DFT results

H2 adsorbed on Mo(110) with an H precoverage of 8.0 nm⁻², slab cell with a surface area of 1.12 nm² by rev-vdW-DF2 (remark: it may split as it lands) -> smallest bond length between H of the adsorbate and Mo of the surface 1.90 Å, intra-adsorbate H–H bond length 0.87 Å